{"formula": "SrLaAgIn intermetallic", "sg": "F-43m", "xc": "DFT-r2SCAN", "calculated band-gap energy [eV]": 0.00}